NbIrLi in P-62m, on the lattice of NbIrZn / DFT-LDA (remark: doubtful) / density of states within about 0.2 eV of the Fermi level 0.830 states/eV per atom